crystal & space group & case & functional & remark & log₁₀(N_vac/N_host) for a trapped P fraction of 0.5 at T = 100 °C & log₁₀(N_vac/N_host) for a trapped P fraction of 0.5 at T = 400 °C & log₁₀(N_vac/N_host) for a trapped P fraction of 0.5 at T = 800 °C \\
\hline
TiSi & Pnma & P trapped at a vacancy of Ti & RPBE on rescaled r2SCAN geometries & not checked against measurements & -35.9 & -20.1 & -12.7 \\
Ru2Al3 & I4/mmm & P at a vacancy trap on the Ru sublattice & DFT-r2SCAN & not checked against measurements & -60.3 & -33.7 & -21.5 \\
RhAl & Pm-3m & P at a vacancy trap on the Al sublattice & DFT-r2SCAN & not checked against measurements; the small cell strains the interstitial, raising its energy & -69.3 & -38.4 & -24.1 \\
Mo3Al & Pm-3n & P at a vacancy trap on the Mo sublattice & PBEsol on rescaled r2SCAN geometries & not checked against measurements & -94.0 & -52.5 & -33.2 \\
Ni3Si & Pm-3m & P at a vacancy trap on the Si sublattice & RPBE on rescaled r2SCAN geometries & not checked against measurements; the small cell strains the interstitial, raising its energy & -69.8 & -38.8 & -24.4 \\
TiAlN2 & I41/amd & P trapped at a vacancy of N & r2SCAN+rVV10 on rescaled r2SCAN geometries & not checked against measurements; the small cell strains the interstitial, raising its energy & -87.0 & -48.1 & -30.1 \\